Calculated properties

We ran RPBE on Mn at the Σ19 symmetric tilt GB with boundary plane (116) and tilt axis [1$\bar{1}$0] in bcc Mo (1.63 solute atoms per nm²) (remark: the same calculation in r2SCAN missed its lab check) and found that its minimum segregation energy over all sites, relative to the most stable bulk Mo site (negative if bound) is -1.04 eV.